Simulation summary

Compound  Symmetry  System  Method  Remark  Result  expt.
rhombohedral ordered In₀.₅Ga₀.₅P  #166  -  PET-OMat-S (machine-learned potential)  -  E_f 0.01 eV atom⁻¹  -
Au2Cu  P-3m1  -  DFT (r2SCAN)  -  average DOS within approximately ±0.2 eV of the Fermi level 0.274 states/eV per atom; mean Fermi velocity ⟨vF⟩ 12.04 10⁵ m/s  -
cubic Ag (silver)  #225  (111) facet, 11.7 Å thick film  PBE+D3  doubtful: it includes the strain energy of another functional's geometry  E_surf 1.36 J/m^2  Ag (Fm-3m): mean surface energy = 1.12 J/m² (solid at melting point)
monoclinic Rb₂NaAgTi₂O₆  #5  -  DFT (r2SCAN)  -  effective mass of electrons 1.10 m0  -
Ga5AlN6  P31m  -  DFT (r2SCAN)  -  calculated largest energy gap near the Fermi level 2.908 eV; calculated gap between the highest occupied and lowest unoccupied levels 2.908 eV  -
CuPt-type GaAs₀.₅Sb₀.₅(11-20)  -  10.6 Å thick film  PET-MAD-S 1.6 (machine-learned potential)  -  E_surf 0.57 J/m^2  -
tetragonal SrCaAsBr  #123  -  PET-OMAD-S+D3(BJ) (machine-learned potential)  -  atomic volume 27.0 A^3/atom  -
hexagonal Mn₃Ir(0001)  #194  7.9 Å thick film  DFT-PBE  doubtful: it includes the strain energy of another functional's geometry  E_surf 2.86 J/m^2  -
orthorhombic ordered Zr₀.₅Ti₀.₅Si₂  #38  neutral Ti monovacancy (V_Ti), vs. pure elements, 30 atoms/cell  DFT-PBEsol  -  defect formation enthalpy ΔHf 2.99 eV  -
Pb4Sb  P-1  Sn substituting for Pb (next to 10 Pb and 2 Sb), 1 in 28  DFT-PBE  doubtful: the cells may differ in a second way, such as a distortion that only some of them made, so their differences needn't come from the stated change  average DOS within approximately ±0.4 eV of the Fermi level 0.551 states/eV per atom  -
rhombohedral CoAl (cobalt aluminide)  #166  (11-20) facet, 6.7 Å thick film  DFT-PBEsol  -  magnetic moment 0.39 Bohr magnetons per atom  -
MnP-type nickel monosilicide(001)  #62  13.8 Å thick film  revPBE  doubtful: it includes the strain energy of another functional's geometry  E_surf 1.76 J/m^2  -
2H-silver cobalt oxide(11-20)  #194  7.2 Å thick film  MACE-MPA-0 (machine-learned potential)  -  E_surf 0.95 J/m^2  -
Bi2SSe2  R-3m  sheet, 2 layers  PBE+D3  -  cleavage energy Ecl 0.38 J/m^2  -
triclinic TaCuAl₁₀  #2  -  DFT-PBEsol  -  average DOS within approximately ±0.4 eV of the Fermi level 0.430 states/eV per atom  -
tetragonal ordered HgS₀.₂₅Te₀.₇₅  #121  I on the S site (I_S), 1/4 substitution  PET-OMAD-S (machine-learned potential)  -  ΔE_sub -0.38 eV  -
rhombohedral CsBiF₆ (cesium hexafluorobismuthate)  #148  (11-20) facet, 12.0 Å thick film  SevenNet-l3i5 (machine-learned potential)  -  E_surf 0.06 J/m^2  -
monoclinic LaYO₃ (lanthanum yttrium oxide)  #12  (010) facet, 7.6 Å thick film  DFT-PBE  doubtful: it includes the strain energy of another functional's geometry  E_surf 1.07 J/m^2  -
orthorhombic HfTiN(100)  #65  7.0 Å thick film  DFT-PBEsol  -  average DOS within approximately ±0.2 eV of the Fermi level 0.713 states/eV per atom  -
hexagonal close-packed lead(0001)  -  17.5 Å thick film  DFT (r2SCAN)  -  work function Φ 3.87 eV  Pb (Fm-3m): work function = 4 eV (value at 0 K)
Co  Fm-3m  neutral Co interstitial, 27-atom cell  DFT-PBEsol  -  average DOS within approximately ±0.4 eV of the Fermi level 1.098 states/eV per atom; spin polarization P close to the Fermi level -42.71 %; net spin magnetic moment per cell 43.3 μB; largest atomic spin magnetic moment 1.643 μB  -
orthorhombic HfZrTiN₃  #44  -  DFT-PBE  -  average DOS within approximately ±0.4 eV of the Fermi level 0.380 states/eV per atom  -
monoclinic Sc₂InN₃  #11  -  PET-MAD-S 1.6+D3(BJ) (machine-learned potential)  -  E_f -1.54 eV atom⁻¹  -
monoclinic RbAgHfTe₃  #11  -  HSE06@PBE  -  calculated bandgap 0.86 eV  -
monoclinic ordered W₀.₅Mo₀.₅Si₂(100)  #12  11.7 Å thick film  DFT (LDA)  -  ⟨dNN⟩ 2.537 Å; film thickness t from the outermost nuclear positions 10.18 Å; min. internuclear distance 2.494 Å  -
orthorhombic Ni₂AuSn  #63  -  PET-OMat-S (machine-learned potential)  -  bulk modulus 144 GPa  -
Sc3AlN4  C2/m  neutral Al vacancy, 32-atom cell  DFT (r2SCAN)  doubtful: the moment doesn't fit the electron count, so bands are partly filled on this k-mesh  net spin magnetic moment per cell 1.813 μB; largest atomic spin magnetic moment 0.195 μB  -
CdO  Fm-3m  (001) surface, 18.8 Å film  WC  -  average DOS within approximately ±0.2 eV of the Fermi level 0.219 states/eV per atom  -
monoclinic Pt₃Ni₄  #12  -  DFT (r2SCAN)  -  magnetic moment 0.63 Bohr magnetons per atom  -
fcc aluminum(001)  -  6.0 Å thick film  DFT (LDA)  -  average DOS within approximately ±0.2 eV of the Fermi level 0.375 states/eV per atom  -
cubic ordered LaZn₀.₅Hg₀.₅  #225  -  PET-OMat-S (machine-learned potential)  -  E_f -0.40 eV atom⁻¹  -
Ge2As2Te5  P-3m1  Ga substituting for Ge, 1 in 8  MACE-MPA-0 (machine-learned potential)  doubtful: it includes the strain energy of another functional's geometry  ΔE_sub -0.18 eV  -